Simulation summary

- Nb6MoCr (I4/mmm), (100) surface, 6.8 Å film: SevenNet-0 (machine-learned potential) surface energy 2.44 J/m^2